Calculated properties

Formula  Theory  Remark  Result
CCHOH(ads) on Ir(111)  optB88-vdW//rev-vdW-DF2  the same calculation in rev-vdW-DF2 missed its lab check  formation energy (against CH4(g), H2O(g) and H2(g)) 1.92 eV
HCOOH* + I* -> HCOO* + HI* on Mo (321)  harmonic transition-state theory on rev-vdW-DF2  this method missed its lab check on barriers  log10 of the forward rate constant in s⁻¹ (200 °C, per site at unit coverages) 0.8; log10 of the forward rate constant in s⁻¹ (300 °C, per site at unit coverages) 2.9; log10 of the forward rate constant in s⁻¹ (400 °C, per site at unit coverages) 4.4; log10 of the backward rate constant in s⁻¹ (300 °C, per site at unit coverages) 10.7